Computed values

* zinc-blende GeSi (space group F-43m), I on Ge's site: r²SCAN (remark: the spin is unsure) number of unpaired electrons (q = +2) 1, number of unpaired electrons (q = 0) 1, on-site magnetic moment of I in the +2 charge state, integrated over the PAW sphere 0.05 Bohr magnetons, on-site magnetic moment of I in the 0 charge state, integrated over the PAW sphere 0.08 Bohr magnetons